r2SCAN gives the neutral point defect V_{Se} in Ag2 Se4 Si1 Zn1 (space group I4̄) (under selenium-rich conditions) a ΔEf of 2.32 eV. r2SCAN predicts that a neutral Ni vacancy in FeNi2 (space group Immm) (Ni-rich) has a ΔEf of 1.67 eV. r2SCAN predicts that the neutral point defect V_{S} in Be1 Cd3 S4 (space group I4̄2m) (under sulfur-rich conditions) has a ΔEf of 2.63 eV. r²SCAN+rVV10 predicts that the neutral point defect V_{Al} in Al1 Si1 Te1 (space group R3̄m) (under aluminum-rich conditions) has a ΔEf of 2.04 eV. r2SCAN predicts that the neutral point defect V_{Mg} in Ir2 La1 Mg5 (space group Immm) (under magnesium-rich conditions) has a ΔEf of 1.43 eV. r2SCAN gives the neutral point defect V_{Se} in Cd3 In2 Se6 (space group R3) (under selenium-rich conditions) a ΔEf of 1.84 eV. r²SCAN+rVV10 predicts that the neutral point defect V_{Se} in Ba1 Se4 Sm2 (space group Pnma) (under selenium-rich conditions) has a ΔEf of 4.43 eV. r²SCAN+rVV10 gives a neutral S vacancy in Ag2HgGeSeS3 (space group Cm) (S-rich) a ΔEf of 1.45 eV. r2SCAN gives the neutral point defect V_{O} in Bi1 O4 Ta1 (space group P1̄) (under oxygen-rich conditions) a ΔEf of 4.25 eV. r²SCAN+U predicts that the neutral point defect v_{V} in O5 Ta1 V1 (space group C2/c) (under vanadium-rich conditions) has a ΔEf of 11.49 eV. r²SCAN+rVV10 gives the neutral point defect V_{Ag} in Ag1 In1 S5 Zn3 (space group C222₁) (under silver-rich conditions) a ΔEf of 0.84 eV. r2SCAN gives the neutral point defect V_{S} in As1 Na3 S3 (space group P2₁3) (under sulfur-rich conditions) a ΔEf of 2.29 eV. r2SCAN gives the neutral point defect V_{Pt} in Ir1 Pt2 (space group P3̄m1) (under platinum-rich conditions) a ΔEf of 0.66 eV. r2SCAN gives a neutral O vacancy in BiMoO4 (space group Cmcm) (O-rich) a ΔEf of 4.23 eV. r2SCAN predicts that the neutral point defect V_{N} in Al1 N4 Zr6 (space group Cmcm) (under nitrogen-rich conditions) has a ΔEf of 3.46 eV. r2SCAN gives a neutral Mn vacancy in L10 MnIr (space group P4/mmm) (Mn-rich) a ΔEf of 3.39 eV.